Computed values

With DFT (r2SCAN), we obtain for triclinic Mg7In8ReF40 (P-1, no. 2) a computed energy gap of 0.00 eV.

With DD-r²SCANH with spin-orbit coupling, we obtain for tetragonal ordered CdTe0.2S0.8 (I-4m2, no. 119) a computed energy gap of 1.64 eV. Experiment gives CdTe0.2S0.8 (alloy, wurtzite, P63mc) an optical gap of 2.0 eV (film, direct allowed transition, optical transmission).

Calculations on tetragonal In31TiO32 (I4mm, no. 107) with DFT (r2SCAN) yield a computed energy gap of 0.00 eV.

With hybrid DFT (HSE06), we obtain for RuBe4Cd3Sn8P16 (I-4) a computed energy gap of 0.00 eV.